When MgAs2O6 (Cmmm) is calculated with LDA (remark: doubtful: it includes the strain energy of another functional's geometry), the ΔE relative to the P42/mnm configuration is 42.22 meV per atom.
When MgSb2O6 (Cmmm) is calculated with HSE06 (remark: doubtful: it includes the strain energy of another functional's geometry), the ΔE relative to the P42/mnm configuration is 76.96 meV per atom.